MS2 run on HfNbS (space group No. 129) finished: D_calc = 9.41 g/cc, total density of states (TDOS) at EF = 0.47 per eV per atom
r2SCAN+rVV10 run on YCrNbO7 (space group No. 14) finished: formation energy per atom = -2.7 eV atom⁻¹
r2SCAN run on V2GeN (space group No. 194) finished: D_calc = 6.58 g/cc, energy relative to competing phases = 50 meV per atom, atomization energy per atom = 5.31 eV atom⁻¹, total density of states (TDOS) at EF = 0.42 per eV per atom
r2SCAN+rVV10 run on TaFe2As3 (space group No. 31) finished: maximum atomic magnetic moment μ_max = 2.37 μB, volume magnetization μ0M = 0.09 T, spin polarization ratio at the Fermi energy (absolute value) = 12 %, energy advantage of parallel spin alignment over the best alternative arrangement = -119 meV per magnetic atom
r2SCAN run on Mn6Pd5Al7 (space group No. 189) finished: B0 = 122 GPa
r2SCAN run on Sc2RhO5 (space group No. 9) finished: formation energy per atom = -2.7 eV atom⁻¹
r2SCAN+U run on AgCu3MnTeO6 (space group No. 5) finished: volume per atom = 14 Å^3/atom
r2SCAN run on NbWMn6 (space group P4/mmm) finished: D_calc = 8.53 g/cc, energy relative to competing phases = 141 meV per atom, atomization energy per atom = 4.10 eV atom⁻¹, total density of states (TDOS) at EF = 0.84 per eV per atom
r2SCAN run on Mn3Ni (space group P4/nmm) finished: net magnetic moment μ = 0.0 μB per atom
r2SCAN run on CsVF3 (space group No. 194) finished: D_calc = 4.42 g/cc, energy relative to competing phases = 22 meV per atom, atomization energy per atom = 4.65 eV atom⁻¹
HSE06 run on MnAl4O8 (space group No. 14) finished: calculated band-gap energy = 2.9 eV
r2SCAN run on Li2Zn3P2H2 (space group No. 156) finished: D_calc = 2.92 g/cc, energy relative to competing phases = 35 meV per atom, atomization energy per atom = 2.51 eV atom⁻¹, total density of states (TDOS) at EF = 0.06 per eV per atom
r2SCANh run on BaTa4O11 (space group No. 182) finished: formation energy per atom = -3.2 eV atom⁻¹
r2SCAN run on VCr3Mn (space group No. 65) finished: shear modulus = 106 GPa, Young modulus = 237 GPa
r2SCAN+U run on Cd4NiO5 (space group No. 166) finished: volume per atom = 12 Å^3/atom
r2SCAN+rVV10 run on Sc4Se5 (space group No. 2) finished: formation energy per atom = -2.0 eV atom⁻¹
r2SCAN+rVV10 run on Cu3AgPO2 (space group No. 1) finished: volume per atom = 13 Å^3/atom
r2SCAN run on Sc4Si (space group No. 2) finished: formation energy per atom = -0.4 eV atom⁻¹
r2SCAN+U run on Mo2O5 (space group C2/c) finished: largest altermagnetic band splitting = 0.87 eV, avg. altermagnetic splitting ΔE_avg = 0.275 eV, energy gain of the most stable altermagnetic configuration over the lowest non-altermagnetic one = 2.0 meV per magnetic atom
r2SCAN+rVV10 run on Cr2SnTe5 (space group No. 12) finished: formation energy per atom = -0.3 eV atom⁻¹
r2SCAN run on CuCo2Se2 (space group No. 115) finished: net magnetic moment μ = 0.0 μB per atom
r2SCAN run on Ba2ThSnO6 (space group No. 148) finished: volume per atom = 16 Å^3/atom
r2SCAN+rVV10 run on Mo2Sb3P2 (space group No. 44) finished: volume per atom = 21 Å^3/atom
r2SCAN run on LiFe3Co3P4 (space group No. 187) finished: D_calc = 6.26 g/cc, energy relative to competing phases = -6 meV per atom, atomization energy per atom = 4.44 eV atom⁻¹, total density of states (TDOS) at EF = 0.23 per eV per atom
r2SCAN run on Pt3AgO (space group No. 10) (remark: the magnetic order is undecided) finished: net magnetic moment μ = 0.1 μB per atom
r2SCAN run on Cu3InO6 (space group P21/c) finished: volume per atom = 11 Å^3/atom
r2SCAN run on 2H-chromium disulfide finished: volume per atom = 18 Å^3/atom
r2SCAN+U+rVV10 run on Ca3Cu8O11 (space group No. 10) finished: net magnetic moment μ = 0.0 μB per atom
r2SCAN+U run on Fe2F5 (space group No. 15) finished: volume per atom = 13 Å^3/atom
r2SCAN run on Ti2GaN (space group P63/mmc) finished: formation energy per atom = -1.3 eV atom⁻¹
r2SCAN run on Mn2CoB (space group No. 12) finished: D_calc = 7.04 g/cc, energy relative to competing phases = 177 meV per atom, atomization energy per atom = 4.51 eV atom⁻¹, total density of states (TDOS) at EF = 0.34 per eV per atom
PBEsol+DMFT at 600 K with a fixed double counting run on LiFe3Pd4Al8 (space group Pm-3m), double counting: fixed, bands: pbesol, kelvin: 600 finished: minimum of the magnetic-ion character at the VBM and at the CBM (DMFT, 0 if gapless or if the gap is set by a wide band) = 0.00 %